Calculated properties

crystal & system & method & remark & result \\
\hline
amorphous In-Ga-Zn-O (In:Ga:Zn = 1:3:6) & O atom (of a hydroxyl; neighbours Ga at 1.86 Å (which has 4 O), Zn at 1.97 Å (4 O); H at 1.018 Å; 1.02 Å from the defect) at interstitial H (charge +1; as a hydroxyl; nearest metals Ga at 2.2 Å, Zn at 2.3 Å, Zn at 2.3 Å, Zn at 2.7 Å and Zn at 2.8 Å) & LAK with a full core hole on r²SCAN geometries & such values missed their lab check; a learned potential made the glass; includes a lasting rearrangement of the glass & ΔE$_{onset}$ (O K-edge XAS, relative to the same atom without the defect) 1.56 eV; O K-edge absorption centroid shift relative to the same atom without the defect 1.18 eV \\
aqueous InCl$_{2}$(H$_{2}$O)-OIn(OH)$_{2}$(H$_{2}$O) + HF reaction (In–O cleavage, In$_{2}$O$_{3}$ cluster model) & explicit solvation by 3 further H2O, 1 mol dm⁻³ etchant, mechanism in which the metal first coordinates the new ligand & LC-ωPBE-D3(BJ)/SMD//B3LYP-D4 & this method missed its lab check; the metal has fewer neighbors than in many solids, so may react far more easily than its film; the metal may hold too few waters; ωB97M-V's barriers on metals are below measured ones; forms with a further bridge, which can be much lower, were left out & maximum Gibbs energy rise from the reactants or any minimum to a later transition state at 25 °C 33.2 kJ/mol; common logarithm of the transition-state theory (TST) rate per bond per second in 1 molar etchant at 25 °C 7.0 \\
amorphous In-Ga mixed oxide with a molar In-to-Ga ratio of 2:1 & O atom (of a hydroxyl; neighbours In at 2.09 Å (which has 5 O), In at 2.12 Å (6 O); H at 0.981 Å; 0.98 Å from the defect) at an O vacancy holding two H (charge +2; as one H on metal and a hydroxyl; the missing O was bonded to 2 In and 2 Ga; nearest metals Ga at 1.9 Å, In at 2.2 Å, In at 2.3 Å, Ga at 3.3 Å and Ga at 3.5 Å) & HSE06 on r²SCAN geometries & such values missed their lab check; a learned potential made the glass; the sign means little, as η is near 1 & NQCC C_Q for ¹⁷O 6.44 MHz; electric field gradient asymmetry parameter 0.81 \\
bare, unpassivated (10$\bar{1}$0) GaN & surface N atom (bonded to 3 Ga, and to Sn of the adsorbate; 0.1 Å above the adsorbate-free surface's top heavy atom) beside intact adsorbed Sn(NMe2)4, adsorbate coverage of 1.01 per nm² & PBEsol ΔSCF on r²SCAN+rVV10 geometries & its lab check passed, but had no case like this & N 1s core-level binding energy (CLBE, from the surface's pre-adsorption vacuum level, aligned to one measured peak) 402.18 eV; N 1s binding energy shift relative to the substrate peak 0.10 eV \\
polar o-HfO$_{2}$ co-doped on the cation sublattice with Al (6.25%) and W (3.12%) & zero stress, single Hf$_{29}$Al$_{2}$WO$_{64}$ SQS, single domain, axis 1 ∥ long axis, axis 3 ∥ P (fluorite reference) & r2SCAN meta-GGA & not checked against measurements; uncertain, as one strain is very soft & piezoelectric tensor component d$_{33}$ -3.4 pm/V; piezoelectric tensor component d$_{31}$ -14.9 pm/V; piezoelectric tensor component d$_{32}$ -1.9 pm/V; piezoelectric tensor component d$_{15}$ -11.9 pm/V; piezoelectric tensor component d$_{24}$ 6.4 pm/V \\
one Mg adatom at the triangular-microfaceted B step of the Cu(111) surface & - & r²SCAN+rVV10 & - & E$_{step}$ − E$_{terrace}$ (adatom at the lower step edge) -0.595 eV \\
gas-phase abstraction by H from Ta(N(CH$_{3}$)$_{2}$)5, giving Ta(CH$_{3}$NCH$_{2}$)(N(CH$_{3}$)$_{2}$)4 + H$_{2}$ & - & transition-state theory with Eckart tunneling on r²SCAN-D4//ωB97X-D3(BJ) & not checked against measurements & log10(k$_{∞}$/cm³ molecule⁻¹ s⁻¹) at 100 °C -8.7; log10(k$_{∞}$/cm³ molecule⁻¹ s⁻¹) at 200 °C -8.8; log10(k$_{∞}$/cm³ molecule⁻¹ s⁻¹) at 300 °C -9.0; log10(k$_{∞}$/cm³ molecule⁻¹ s⁻¹) at 400 °C -9.1 \\
α-Ga$_{2}$O$_{3}$ (R-3c) doped with Mo on 3.12% of the Ga sites (1.3×10²¹ cm⁻³) & neutral dopants in a periodic supercell, undoped r2SCAN lattice parameters, without SOC & LAK on r²SCAN geometries & not checked against measurements & mean position of the minority-spin Mo d resonance in the conduction band with respect to the valence band top 5.94 eV; onset of the minority-spin Mo d-derived conduction-band states above the VBM 5.83 eV; upper edge of the minority-spin Mo d resonance in the conduction band relative to the VBM 6.10 eV; occupancy f of the Mo-d level in the CB (minority spin) 0.0 %; Mo character of the minority-spin Mo d resonance in the conduction band 74 % \\
a-Si$_{3}$N$_{4}$ surface at coverages of 4.3 nm⁻² for NH$_{2}$ and 4.3 nm⁻² for NH & C atom (in a molecule with no bond to the surface; bonded to 3 H and N; one of 2 alike) of intact adsorbed SiMe3(NMe2), adsorbate coverage of 0.86 per nm² & r²SCAN ΔSCF on r²SCAN+rVV10 geometries & not checked against measurements; one small patch, and a learned potential made the glass; the surface is metastable, as it has a lower form & C 1s core-electron binding energy (CEBE) relative to that of C with 3 H and one N as bonded neighbours in the free Me3SiNMe2 molecule -0.95 eV; initial-state contribution to ΔE$_{B}$(C 1s), referenced to the C site with one N and 3 H neighbors in (CH3)3SiN(CH3)2(g) 0.14 eV; C 1s final-state shift relative to C bonded to 3 H and N in gas-phase DMATMS -1.09 eV \\
an O vacancy near the interface of amorphous Al2O3 on amorphous SiO2 & 2.6 Å into the amorphous Al2O3 from interface 1, total charge 0, reaction: the O vacancy + H2 → 2 H on its cations & r²SCAN + transition-state theory with a kT/h prefactor & one path at one site in one model; not checked against measurements & log10(k$_{reverse}$ [s⁻¹]) at 125 °C, incl. ZPE -16.4; log10(k$_{reverse}$ [s⁻¹]) at 400 °C, incl. ZPE -4.2 \\
O diffusion along the coincidence interface of Cu(111) with two sheets of graphene & 12:13 interface supercell, layers twisted by 16.1°, graphene lattice strained -1.5% and -1.5% & RPBE+D4 & the same calculation in r2SCAN missed its lab check; an idealized interface & solute segregation energy from the preferred site in bulk copper (negative for binding) -1.93 eV \\
gaseous InH2(SiMe3) & name: dihydrido(trimethylsilyl)indium & binary-encounter-Bethe (BEB) theory on G0W0 levels//ωB97X-D3(BJ) & not checked against measurements & total cross section for ionization by electron impact at 10 eV 0.290 Å²; total cross section for ionization by electron impact at 12 eV 1.29 Å²; total cross section for ionization by electron impact at 15 eV 3.43 Å²; total cross section for ionization by electron impact at 20 eV 7.95 Å²; total cross section for ionization by electron impact at 30 eV 13.8 Å²; total cross section for ionization by electron impact at 50 eV 18.2 Å² \\
Ruddlesden-Popper Sr4Ti3O10 with 2 Sn for Ti in 2 formula units & lowest arrangement found, stress-free, space group P21/c, the ideal Ruddlesden-Popper cell's axes a ≤ b & DFT-LDA & the same calculation in r2SCAN+rVV10 missed its lab check; the Ruddlesden-Popper cell can't hold tilts that may lower it; functionals give different space groups & ω$_{soft}$ (E ∥ a) 79 cm-1; soft-mode wavenumber along b 79 cm-1; frequency of the soft mode polarized along c 185 cm-1; fraction of the a-axis ionic permittivity due to the soft mode 0.10; soft-mode dielectric strength normalised to the sum over all polar phonons (E ∥ b) 0.10; ratio of the soft-mode dielectric strength to the ionic permittivity along c 0.13 \\
ferroelectric LiNbO$_{3}$ & substitutional Se impurity at the O site & DD-RSH-CAM & a further charge may be stable & maximum stable charge state 4 e; lowest stable charge state 0.00 e \\
4H-SiC & substitutional Os impurity at the Si site, 4H polytype, Si(h) site, q = -1, S = 1/2, symmetry ~Cs & PBEsol on HSE06 geometries & - & total carbon spin population 0.35 electrons; total osmium spin population 0.29 electrons; total silicon spin population 0.36 electrons \\
otherwise clean Si$_{0.5}$Ge$_{0.5}$(001)(2×1) of an unrelaxed epilayer lattice-locked to silicon, −2.0% biaxial strain & reaction PHC(CH3)3* → PC(CH3)3* + H* (decomposition of an adsorbed fragment; the group's H moves to a surface Ge atom that is three or more bonds from its site, and its P atom bonds to a surface Si atom that is two bonds from its site) at the two atoms of one dimer (Si-PHC(CH3)3 and Si-H), surface cell area 2.36 nm² & HSE06-D3(BJ)//r²SCAN+rVV10 & r2SCAN+rVV10 missed its lab check on barriers; may be too high, as neighbouring dimers tilt alike at a saddle; one random arrangement of the alloy & ΔE‡ 1.21 eV; reverse barrier 1.25 eV \\